Computed values

Formula  Symmetry  Theory  Long-wavelength refractive index  High-frequency dielectric constant  Refractive index at a wavelength of 589 nm  Long-wavelength birefringence  Birefringence at 589 nm  Absorption threshold for vertical transitions at α = 1 μm⁻¹ [eV]
C10H8CoN6O4S2  P-1  r2SCAN+rVV10 shifted to the HSE06 gap  2.03  4.14  2.24  0.533  0.692  2.19